Formula, Space group, Theory, Density of states effective mass for electrons [m_0], Effective density of states at the conduction band edge at 300 K [cm⁻³], Energy difference between the first and second conduction bands [eV], Hole effective mass mp* [m_0], mh* (DOS) [m_0], 300 K effective density of valence-band states NV [cm⁻³]
PtRbCsTe2, "Imm2, #44", r2SCAN+rVV10, 2.0, 6.9e+19, 1.70, 1.1, 1.5, 4.4e+19